At the DFT (PBEsol) level, YScAl2O6 in P2_1/c (remark: without LO-TO splitting) shows a highest optical phonon frequency at Γ of 814 1/cm.
According to BLYP, ordered Mg0.75Cd0.25O in Pm-3m ((001) biaxial strain, ε = +2%) has a volume of 12 Å³/atom.